Q: What does DFT (r2SCAN) give for Mn2AgRb3Br9 in #164?
A: The magnetic ordering (Curie) temperature is 328 K, the T_MF is 409 K, the asymptotic Curie temperature is 409 K, the spin-wave bandwidth is 69 meV, the spin-wave exchange stiffness D is 384 meV Å² and the micromagnetic exchange stiffness is 3.1 pJ/m.

Q: What does DFT (r2SCAN) give for the 197Au Mössbauer spectrum of SnAu2Pd9 in #123?
A: The Au Mössbauer ΔE_Q is 0.10 mm/s, the V_zz at the Au nucleus is 0.99 ×10²¹ V/m² and the gold electric field gradient (EFG) asymmetry parameter is 0.00.

Q: What does DFT (r2SCAN) give for K2HgPu3O12 in P-1?
A: The theoretical minimum direct energy gap is 1.25 eV and the theoretical band-gap energy (incl. SOC) is 0.97 eV.

Q: What does r2SCAN+SOC give for ZnCoY2 in #11?
A: The MAE per unit volume is 0.12 MJ/m³ and the magnetocrystalline anisotropy energy is 0.068 meV per magnetic atom.

Q: What does r2SCAN+SOC give for CuNi14V in #123?
A: The MAE per unit volume is -0.11 MJ/m³ and the magnetocrystalline anisotropy energy is -0.0088 meV per magnetic atom.

Q: What does hybrid DFT (HSE06) give for a substitutional fluorine impurity at the selenium site in HfCu2Te2Se in #12 (remark: further charges may be stable)?
A: The (+/-) charge transition level above the VBM is 0.78 eV and the (+/-) charge transition level below the CBM is 0.10 eV.

Task: estimate the r2SCAN+SOC result for CrRb2H5 in #123.
Answer: MAE per unit volume -0.039 MJ/m³ and magnetocrystalline anisotropy energy -0.036 meV per magnetic atom

Task: estimate the r2SCAN+rVV10 result for In (101) on a KCl (110) (rock salt structure) substrate.
Answer: metal–substrate distance 3.18 Å

Q: What does DFT (r2SCAN) give for Cu on La's site in amorphous La2O3 (mean over sites, Fermi level at the valence band's top, against fcc Cu and double hcp La) (remark: the same calculation in HSE06 failed its lab check; a learned potential made the glass)?
A: The E_form for charge state -1 is 8.29 eV and the E_form for charge state -2 is 9.75 eV.

Task: estimate the DFT (r2SCAN) result for MnCr4 in #87.
Answer: C16 41.6 GPa

Q: What does r2SCAN+U give for IrNi2ZnO6 in #146?
A: The size of the Ir NMR quadrupolar coupling C_Q is 104 MHz and the highest NQR transition frequency for Ir is 51.8 MHz.

Task: estimate the r2SCAN+rVV10 result for the 197Au Mössbauer spectrum of MnAu2Br6 in C2/c.
Answer: Au Mössbauer ΔE_Q 2.00 mm/s, V_zz at the Au nucleus 17.6 ×10²¹ V/m² and gold electric field gradient (EFG) asymmetry parameter 0.67

Q: What does DFT (r2SCAN) give for Au8VMg2 in #12?
A: The size of the V NMR quadrupolar coupling C_Q is 1.77 MHz and the highest NQR transition frequency for V is 0.366 MHz.

Task: estimate the r2SCAN+rVV10 result for Sn2AuCuSe4 in #42.
Answer: copper electric field gradient (EFG) asymmetry parameter 0.69, V_zz at the Au nucleus -43.6 ×10²¹ V/m² and gold electric field gradient (EFG) asymmetry parameter 0.18

Q: What does DFT (r2SCAN) give for CdCu2GeTe2S2 in #5?
A: The r.m.s. amplitude of vibration of sulfur parallel to the a axis at 298 K is 0.099 Å, the u_rms(S) along b at 298 K is 0.102 Å and the root mean square atomic displacement (S, ∥ c, 298 K) is 0.103 Å.

Q: What does hybrid DFT (HSE06) give for a calcium–strontium defect pair (Ca_{La}–Sr_{La}) in rhombohedral AlLaO3 in #167 (remark: shallow levels aren't counted)?
A: The lowest stable net charge is -2 e.

Task: estimate the HSE06+SOC result for p-type transport in covellite CuS in #194.
Answer: thermopower S with 1e+21 carriers/cm³ at 300 K 2 μV/K

Q: What does r2SCAN with HSE06 band edges give for Nb on Zr's site in c-Zr3N4 in I-43d (in equilibrium with the phases into which the crystal would decompose)?
A: The charge-state +1 formation energy (E_F at the VB maximum) is -0.69 eV and the charge-state 0 formation energy (E_F at the VB maximum) is 0.87 eV.

Task: estimate the result of a learned potential for amorphous antimony-selenium (16 at.% Sb and 84 at.% Se) (remark: the network and its density may be an artifact of the potential).
Answer: average coordination number Z 2.186

Q: What does r2SCAN+rVV10 with HSE06 band edges give for I-42d ZnSnP2(101) on I-42d CuAlSe2(101), fit 2 (remark: this method missed its lab check)?
A: The VBO (ZnSnP2 − CuAlSe2) is 0.50 eV and the CBO (ZnSnP2 − CuAlSe2) is -0.10 eV.

Task: estimate the HSE06+SOC result for Mg5BaSb4 in #164.
Answer: Seebeck coefficient α at 300 K without doping -87 μV/K

Q: What does r2SCAN with HSE06 band edges give for a substitutional tungsten impurity at the bismuth site in GaBiCa2O6 in #14 (remark: further charges may be stable)?
A: The (+/0) charge transition level above the VBM is 2.72 eV and the donor ionization energy (+/0) is 0.02 eV.

Q: What does DFT (r2SCAN) give for NiPrGe in #62?
A: The Ranganathan–Ostoja-Starzewski anisotropy index is 1.1.

Task: estimate the DFT (r2SCAN) result for the 189Os Mössbauer spectrum of OsCeGe3 in #107.
Answer: isomer shift δ at the Os site referred to the iridium-189 source -0.03 mm/s, Os Mössbauer quadrupole coupling constant e²qQ -3.61 mm/s, V_zz at the Os nucleus -5.07 ×10²¹ V/m² and osmium electric field gradient (EFG) asymmetry parameter 0.07

Q: What does r2SCAN with HSE06 band edges give for a missing oxygen atom in HfLi2O3 in #15 (site (0.23, 0.42, 0.51), multiplicity 8, Wyckoff letter f)?
A: The (-/2-) charge transition level below the CBM is 0.21 eV.

Q: What does r2SCAN+SOC give for Al2GaFe5 in #139?
A: The MAE per unit volume is -0.31 MJ/m³ and the magnetocrystalline anisotropy energy is -0.039 meV per magnetic atom.

Q: What does r2SCAN with HSE06 band edges give for a substitutional oxygen impurity at the fluorine site in BaPF7 in #2 (2i, frac. coords. 0.4 0.69 0.25, growth conditions minimizing the defect's E_form)?
A: The defect formation energy with E_F halfway between the VBM and CBM is 0.88 eV.

Task: estimate the r2SCAN+SOC result for MnRh5 in P4/mmm.
Answer: orbital magnetic moment of manganese with spins along c 0.019 μ_B and orbital moment per Mn atom (M ∥ a) 0.029 μ_B

Q: What does DFT (r2SCAN) give for IrNi2Zr in #123?
A: The V_zz at the Ir nucleus is -13.7 ×10²¹ V/m², the iridium electric field gradient (EFG) asymmetry parameter is 0.00, the size of the Ir NMR quadrupolar coupling C_Q is 271 MHz and the highest NQR transition frequency for Ir is 135 MHz.

Q: What does DFT (r2SCAN) give for the 197Au Mössbauer spectrum of InZn2Au2 in #127?
A: The Au Mössbauer ΔE_Q is 1.80 mm/s, the V_zz at the Au nucleus is 14.8 ×10²¹ V/m² and the gold electric field gradient (EFG) asymmetry parameter is 0.98.

Q: What does r2SCAN+SOC give for Co2SrSbN in #63?
A: The orbital moment μ_L of Co for spins parallel to [0.90 1 0] is 0.052 μ_B.

Task: estimate the DFT (r2SCAN) result for CrCu6O8 in #225.
Answer: mean atomic spin moment of copper including its induced spin density 0.78 μ_B and mean atomic spin moment of chromium including its induced spin density 2.16 μ_B